With DFT-HSE06, we obtain for Cd1 K1 O2 Rb1 [I4mm] a calculated band gap of 2.99 eV.